{"compound": "AlCu4Ti5", "space_group": "P4/mmm, No. 123", "system": "on the lattice of Ti5Ru4Al", "method": "BLYP", "average DOS within approximately ±0.2 eV of the Fermi level [states/eV per atom]": 0.938, "spin polarization P close to the Fermi level [%]": -14.03, "largest local magnetic moment (spin contribution) [μ_B]": 0.632}
{"compound": "Ni2LiAs2", "space_group": "I4/mmm, No. 139", "method": "HLE17", "average DOS within approximately ±0.2 eV of the Fermi level [states/eV per atom]": 0.558}
{"compound": "SnMg2SiN4", "space_group": "I-42m, No. 121", "method": "DSH", "calculated energy gap [eV]": 3.27}
{"compound": "TiLa4PS2", "space_group": "P2/m, No. 10", "method": "PET-OMat-S (machine-learned potential)", "E_form [eV/atom]": -1.16}
{"compound": "FeCoIn", "space_group": "P3m1", "method": "DFT-PBEsol", "lattice parameter a [Å]": 4.208, "unit-cell parameter c [Å]": 5.291, "density [g/cc]": 9.399, "⟨dNN⟩ [Å]": 2.545}
{"compound": "CaLiBN2", "space_group": "I-4m2, No. 119", "method": "DFT-PBEsol", "c33 [GPa]": 95.17, "c44 [GPa]": 5.34, "ν_VRH": 0.412, "polycrystalline longitudinal elastic wave velocity vl [km s⁻¹]": 6.696, "polycrystalline transverse sound velocity [km s⁻¹]": 2.586, "elastic Debye temperature θD [K]": 347.1}
{"compound": "In2SSe2", "space_group": "Cc, No. 9", "method": "PBEsol+D3(BJ)", "remark": "doubtful: it includes the strain energy of another functional's geometry", "E_form [eV/atom]": -0.49}
{"compound": "NiPdCo6", "space_group": "Pmm2, No. 25", "method": "PBEsol+SOC", "calculated energy gap [eV]": 0.00}
{"compound": "Cu8AuPd5", "space_group": "Amm2, No. 38", "method": "DFT-r2SCAN", "cell volume per atom [Å^3/atom]": 13.2}
{"compound": "Cr4ScC4", "space_group": "I4/m, No. 87", "method": "DFT-PBEsol", "density [g/cc]": 5.596, "⟨dNN⟩ [Å]": 1.943, "lattice parameter a [Å]": 7.697, "unit-cell parameter c [Å]": 3.015, "mean bond length between the Sc site and its 8 nearest neighbours [Å]": 2.464}
{"compound": "Al3SbAs2", "space_group": "P-3m1, No. 164", "method": "PET-OMAD-S (machine-learned potential)", "G_Hill [GPa]": 35.26, "E_VRH [GPa]": 91.09, "c11 [GPa]": 123.7, "c12 [GPa]": 48.77, "c13 [GPa]": 48.92, "c33 [GPa]": 115.9}
{"compound": "Ba2Fe2OSe2H2", "space_group": "I4/mmm", "method": "OFR2", "remark": "doubtful: it includes the strain energy of another functional's geometry", "E_form [eV/atom]": -0.99}
{"compound": "Co6CdHg2Si3", "space_group": "Cmmm", "method": "PBEsol+DMFT", "largest paramagnetic-state d-shell local moment at long times [μ_B]": 0.193, "highest instantaneous on-site magnetic moment of the d electrons [μ_B]": 1.337, "quasiparticle mass enhancement": 1.486}
{"compound": "TaZnGa2", "space_group": "P4/mmm", "method": "DFT-HSE06", "calculated energy gap [eV]": 0.00}
{"compound": "MoTi3C4", "space_group": "I4/mmm, No. 139", "method": "DFT-PBEsol", "remark": "without LO-TO splitting", "highest-frequency Γ mode without LO–TO splitting [cm-1]": 660}
{"compound": "Mg4KSb3", "space_group": "R-3m, No. 166", "method": "WC", "calculated energy gap [eV]": 0.66}